Calculated properties

Q: What does B3LYP-D4/C-PCM with no outer waters give for the [Ce(C6H8N3O2)(H2O)7]²⁺ complex in water (tricapped trigonal prismatic, doublet, ligand bound by 1 amine N and 1 carboxyl O, protonated at ring N; ligand, in any protonation state: L-histidinate)?
A: The bond length from Ce to the ligand's carboxyl O is 2.461 Å, the bond length from Ce to the ligand's amine N is 2.655 Å, the shortest bond length from Ce to water is 2.558 Å and the longest bond length from Ce to water is 2.666 Å.